Calculated properties

At the r2SCAN+rVV10 level, the reaction Hf(NO3)4 → Hf(NO3)3* + NO3* on amorphous HfO2 with 6.7 OH per nm² (1.19 nm² cell) (remark: this method missed its lab check on barriers; a higher saddle may lie on the way; one patch of a glass that a learned potential made) shows a transition-state energy relative to the separated reactants of -2.28 eV. At the PBEsol on r2SCAN+rVV10 geometries level, a shorted capacitor of polar (Pca21) Hf0.5Zr0.5O2 (001) between Mo(110) electrodes (8 cation planes thick, ordered alloy, bcc Mo strained to fit the film, abrupt single-domain model, polarization counted from cubic fluorite, with 1/2 O removed and 1/2 F added for each outermost cation at its top interface, polarized toward the top interface) (remark: not checked against measurements; includes any change in the interface's reconstruction) shows an energy change from the stoichiometric interface (relative to O2 and F2 at 0 K, uncorrected) of 0.28 eV per O replaced. According to PBE0-D3(BJ)//ωB97X-D3(BJ), the gas-phase dissociation RhBr4 → RhBr3 + Br (remark: not checked against measurements; a ground state's spin is unsure) has a bond dissociation energy (BDE) at 0 K of 1.79 eV. At the PBEsol on HSE06 geometries level, the H_{i}–Fe_{Ga} pair in wurtzite gallium nitride (charge 0, spin 2, about Cs symmetry, nucleus: Ga with 4 N at 1.94 to 1.96 Å, 2.93 Å from the atom with the most spin, mean of 2 alike) shows a C_Q(⁶⁹Ga) of -3.69 MHz and a Voronoi spin population of the atom of 0.013 electrons. At the PBE0-D3(BJ) level, gaseous InCl2Br shows a d(In-Cl), centre to ligand of 2.298 Å, a d(In-Br), centre to ligand of 2.428 Å, a q(In) of the central atom, IAO of 0.96 e and a q(In) of the central atom from Bader analysis of 1.56 e. According to CCSD(T)//PBE0-D3(BJ), the gas-phase reaction GeCl4 + H2S → GeCl3(SH) + HCl (remark: not checked against measurements) has a ΔH_rxn at 298 K of 13.1 kJ/mol. At the r2SCAN-D4/SMD//B3LYP-D4 with no outer waters and a literature proton hydration energy level, the acid–base equilibrium [Al(C3H3O4)(H2O)4]²⁺ ⇌ H⁺ + [Al(C3H2O4)(H2O)4]⁺ in aqueous medium (ligand, in any protonation state: malonate) (remark: the same calculation in ωB97M-V/SMD missed its lab check; the method's mean absolute error on like measurements is 4.0 log units) shows a pKa value at 25 °C of -5.0. At the PBEsol on rescaled r2SCAN geometries level, a freestanding 4.05 nm (111) film of gold (Au) [No. 225] (at 300 K, for charge transport in the [10-1] direction in a slab of 17 atomic planes) (remark: not checked against measurements) shows a ballistic conductance per unit width for a Fermi level shift of -0.2 eV of 46.0 G₀/nm, a ballistic conductance per unit width for a Fermi level shift of -0.1 eV of 46.5 G₀/nm, a ballistic conductance per unit width for a Fermi level shift of +0.1 eV of 47.3 G₀/nm and a ballistic conductance per unit width for a Fermi level shift of +0.2 eV of 47.8 G₀/nm. At the r2SCAN+rVV10 level, the reaction NH3(g) → NH2* + H* (dissociative adsorption) at neighbouring atoms of two dimers in one row (bare Ge and bare Ge) on clean Si(001)-(2×1) (2.36 nm² surface cell) (remark: this method missed its lab check on barriers; a state with two lone dangling bonds may have a lower, spin-polarized form) shows a transition-state energy relative to the separated reactants of -0.05 eV and an E_a,rev of 0.94 eV. According to LDA, tetragonal (P42/nmc) ZrO2 with Pb on 6.25% of the cation sites and compensating vacancies on 3.12% of the O sites (stress-free, one quasi-random Zr30Pb2O62 cell) (remark: not checked against measurements) has a pseudocubic short-axis length of 5.066 Å, an intermediate pseudocubic lattice parameter of 5.093 Å and a length of the longest pseudocubic cell edge of 5.094 Å. According to r2SCAN ΔSCF, an In atom (neighbours O at 2.06, 2.07, 2.09 and 2.36 Å; H at 1.78 Å; nearest metal Zn at 2.97 Å; 1.78 Å from the defect) at an O vacancy holding two H (charge 0; as two H on metals; the missing O was bonded to 2 In and 2 Zn; nearest metals In at 1.9 Å, In at 2.2 Å, Zn at 2.3 Å, Zn at 2.3 Å and Ga at 3.4 Å) in low-density non-crystalline InGaZnO4 (mass density 5.24 g/cm³) (remark: not checked against measurements; a learned potential made the glass) has an E_B(In 3d) − ⟨E_B(In 3d, defect-free film)⟩ of -0.01 eV. According to harmonic transition-state theory on r2SCAN+rVV10//rev-vdW-DF2, the reaction BNB* → BN* + B* on Mo(321) (remark: the same calculation in rev-vdW-DF2 missed its lab check on barriers; a lower path, on which other bonds change too, may exist) has a decadic logarithm of the forward rate coefficient in s⁻¹ at 200 °C of 7.4, a decadic logarithm of the forward rate coefficient in s⁻¹ at 300 °C of 8.4, a decadic logarithm of the forward rate coefficient in s⁻¹ at 400 °C of 9.1 and a log10 of the reverse rate coefficient in s⁻¹ per surface site at 300 °C, for unit coverages of the reacting species of 2.2. At the RPBE level, titanium disilicide (TiSi2) [No. 70] (C54 structure, axes b < a < c, in compression along [010], other stresses relaxed) (remark: not checked against measurements; in r2SCAN an instability sets in before the peak) shows an ideal compressive strength (first maximum of the true stress) of 50.3 GPa and a compressive engineering strain at peak stress of 15 %. At the r2SCAN level, the coincidence interface of Ir(111) with N-terminated TiN(111) (commensurate 16:13 interface supercell, rotated 13.9°, TiN strained 0.8%/0.8%) (remark: an idealized interface) shows a smallest cross-interface Ir-N distance of 1.98 Å and a smallest cross-interface Ir-Ti distance of 2.95 Å. At the r2SCAN+SOC level, Ca2MgPd2 [No. 71] (r²SCAN geometry, a < b < c setting) shows an average carrier speed at the Fermi level of 7.61 ×10⁵ m/s. At the HSE06 on r2SCAN geometries level, an O atom (bonded to 1 In, 1 Ga and 1 Zn; 3.79 Å from the defect) at interstitial H (charge +1; as a hydroxyl; nearest metals In at 2.5 Å, In at 2.6 Å, Zn at 2.7 Å, In at 2.8 Å and Zn at 2.8 Å) in amorphous In-Ga-Zn oxide (In:Ga:Zn = 1:1:2) (remark: such values missed their lab check; a learned potential made the glass) shows a nuclear quadrupole coupling constant C_Q of ¹⁷O of 5.41 MHz.